Q: What does DD-PBE0 on r2SCAN geometries give for an additional copper atom in the amorphous Zn₂SiO₄ matrix (charge +2, Fermi level at mid-gap, mean over cells' lowest sites) (remark: not checked against measurements; a learned potential made the glass)?
A: The solution energy relative to an isolated Cu atom is -3.46 eV.

Q: What does DD-PBE0 on r2SCAN geometries give for one extra Zn atom in amorphous SiC:H containing 42% H (charge 0, mean over cells' lowest sites) (remark: not checked against measurements; the glass is a bond-switching model)?
A: The solution energy relative to an isolated Zn atom is 0.19 eV.

Q: What does r2SCAN+rVV10 give for one CH4 molecule in a-SiO₂ (at one cell's lowest site, centred 3.24 Å from the nearest atom of the undisturbed glass, closest contact H to O 2.65 Å) (remark: not checked against measurements; a learned potential made the glass)?
A: The dissolution energy (referenced to the free gas, negative if favorable) is -0.34 eV and the solution-energy zero-point correction ΔE_ZPE is 0.04 eV.

Q: What does PBE0-D3(BJ) on r2SCAN+rVV10 geometries give for one H2O molecule in SiBCN glass (H atomic fraction 8%, model stoichiometry Si₂₈B₂₄N₅₄C₈H₁₀) (at one cell's lowest site, centred 2.12 Å from the nearest atom of the undisturbed glass, closest contact O to Si 1.86 Å) (remark: not checked against measurements; the glass is a bond-switching model; for the intact gas, which may also react with the glass)?
A: The dissolution energy (referenced to the free gas, negative if favorable) is -0.95 eV.